DFT results

We ran r²SCAN on the pyrochlore lutetium digermanate (110) surface (remark: may be polar) and found that its surface energy σ is 1.78 J m-2.
We ran r²SCAN on the (110) face of coldwellite (Pd3Ag2S) and found that its surface energy σ is 1.01 J m-2.
We ran r²SCAN on the (111) surface of B2 NiGa (Pm-3m) (no spin) and found that its surface energy σ is 1.42 J m-2.
When the trimanganese tellurate (01-12) surface (No. 148) is calculated with r²SCAN, the surface energy σ is 0.82 J m-2.
When the CaLa2SnO6 (11-20) surface (No. 148) is calculated with r²SCAN, the surface energy σ is 1.03 J m-2.
When the ordered Zr0.5Ti0.5C (10-14) surface (No. 166) is calculated with r²SCAN, the surface energy σ is 1.67 J m-2.
When the NaCuIn2Te4 (100) surface (No. 82) is calculated with r²SCAN+rVV10, the surface energy σ is 0.41 J m-2.
When the (22-1) surface of Ba8IrO2 (C2/m) is calculated with r²SCAN+rVV10, the surface energy σ is 0.40 J m-2.
When the Ca3MoO6 (011) surface (No. 14) is calculated with r²SCAN, the surface energy σ is 1.12 J m-2.
When the ordered Mg0.125Zn0.875O (11-20) surface (No. 156) is calculated with r²SCAN, the surface energy σ is 1.21 J m-2.
We ran r²SCAN on the Zr5O2 (112) surface (No. 15) and found that its surface energy σ is 1.75 J m-2.
When the BaAl5 (21-32) surface (No. 191) is calculated with r²SCAN+rVV10, the surface energy σ is 0.93 J m-2.
We ran r²SCAN on the (010) surface of BaMg40Zn7N32 (Imm2) (remark: may be polar) and found that its surface energy σ is 0.97 J m-2.
When the Pt5SiSb (102) surface (No. 123) is calculated with r²SCAN, the surface energy σ is 1.10 J m-2.
When the Sb2F7 (101) surface (No. 11) is calculated with r²SCAN+rVV10, the surface energy σ is 0.22 J m-2.
We ran r²SCAN on the (20-21) surface of Hf2Ta2Al3 (P6/mmm) and found that its surface energy σ is 2.26 J m-2.
We ran r²SCAN+rVV10 on the Ba3Y4O9 (02-27) surface (No. 155) and found that its surface energy σ is 1.09 J m-2.
When the (211) face of mariinskite (beryllium chromite) is calculated with r²SCAN+U, the surface energy σ is 2.05 J m-2.
We ran r²SCAN+rVV10 on the (011) surface of Ag2GeTeSe2 (Imm2) (remark: perhaps lowered by a distortion) and found that its surface energy σ is 0.37 J m-2.
We ran r²SCAN on the HfZrN (101) surface (No. 31) and found that its surface energy σ is 2.33 J m-2.
We ran r²SCAN on the Sc3SnN2 (20-23) surface (No. 194) and found that its surface energy σ is 1.54 J m-2.
We ran r²SCAN on the Sr2Ti6O13 (201) surface (No. 12) (remark: may be polar) and found that its surface energy σ is 0.99 J m-2.
When the NbZn5 (001) surface (No. 123) is calculated with r²SCAN, the surface energy σ is 0.94 J m-2.
When the strontium monoaluminate (10-2) surface (No. 4) is calculated with r²SCAN, the surface energy σ is 1.45 J m-2.